r2SCAN run on C6 Hf2 Mo3 V1 (P3m1, #156), with the lattice vectors of Hf2Ta3VC6 finished: mean distance to the nearest neighbour = 2.212 Å, mean distance from the Mo site to its 6 nearest neighbours = 2.225 Å
HSE06 run on CsKSe (F-43m), on the lattice of CsKS finished: mean distance to the nearest neighbour = 3.399 Å, mean distance from the Se site to its 8 nearest neighbours = 3.399 Å
r2SCAN run on Ge1 Pt2 Si1 Ti2 (P-4m2, #115), +2.4% biaxial strain parallel to (001), zero out-of-plane strain finished: mean distance to the nearest neighbour = 2.592 Å, shortest distance from Ge to its first shell of neighbours = 2.625 Å, longest distance from Ge to its first shell of neighbours = 2.625 Å
PBEsol run on Cu4 Rb1 S3 (P4/mmm, #123), with the lattice vectors of KCu4S3 finished: mean distance to the nearest neighbour = 2.417 Å, mean distance from the Rb site to its 20 nearest neighbours = 3.562 Å